Computed values

Task: estimate the r2SCAN on HSE06 geometries result for a vacancy on the O sublattice (VO) in theta-alumina (charge -1, spin 1/2, on the O site with 3 Al at a mean 1.79 Å, about Cs symmetry, nucleus: O with 3 Al at 1.81 to 1.86 Å, 4.18 Å from the atom with the most spin, mean of 2 alike).
Answer: electric quadrupole interaction constant eQV_zz/h of O-17 2.36 MHz and integrated spin magnetization in the atom's Voronoi volume 0.030 electrons

Q: What does DD-PBE0 on HSE06 geometries give for interstitial O next to interstitial O in α-quartz SiO2 [P3221] (charge +1, spin 1/2, about C2 symmetry, nucleus: O with 2 Si at 1.64 Å, 2.08 Å from the atom with the most spin, mean of 2 alike) (remark: the sign means little, as η is near 1)?
A: The electric quadrupole interaction constant eQV_zz/h of O-17 is -5.25 MHz.

Q: What does r2SCAN on HSE06 geometries give for Fe in an interstitial position (Fe_i) in m-hafnium oxide (charge +3, spin 3/2, about Ci symmetry, nucleus: O with 4 Hf at 2.16 to 2.28 Å, 2.58 Å from the atom with the most spin, mean of 2 alike)?
A: The electric quadrupole interaction constant eQV_zz/h of O-17 is 1.33 MHz and the integrated spin magnetization in the atom's Voronoi volume is 0.031 electrons.

Task: estimate the PBEsol on HSE06 geometries result for the Si–O complex (Si_Ga–O_i) in monoclinic gallium oxide (charge 0, spin 1/2, on the Ga site with 4 O at a mean 1.84 Å, about C1 symmetry, nucleus: O with 1 Si at 1.76 Å, 2 Ga at 1.92 to 2.02 Å and 1 O at 2.01 Å, 2.01 Å from the atom with the most spin) (remark: this charge is never the stable one; the sign means little, as η is near 1).
Answer: electric quadrupole interaction constant eQV_zz/h of O-17 -2.12 MHz

Task: estimate the r2SCAN on HSE06 geometries result for the Li–H complex (Li_Zn–H_i) in monoclinic IGZO [#10] (Ga and Zn ordered in rows, charge +1, spin 1/2, about C1 symmetry, nucleus: O with 2 Ga at 1.91 to 2.11 Å and 2 Zn at 1.97 to 2.02 Å, 2.65 Å from the atom with the most spin).
Answer: electric quadrupole interaction constant eQV_zz/h of O-17 -2.15 MHz and integrated spin magnetization in the atom's Voronoi volume 0.058 electrons

Q: What does DD-PBE0 on HSE06 geometries give for interstitial H in rutile TiO2 [P42/mnm] (charge 0, spin 1/2, about C1 symmetry, nucleus: O with 3 Ti at 1.88 to 2.02 Å, 2.02 Å from the atom with the most spin) (remark: the sign means little, as η is near 1)?
A: The electric quadrupole interaction constant eQV_zz/h of O-17 is 1.19 MHz.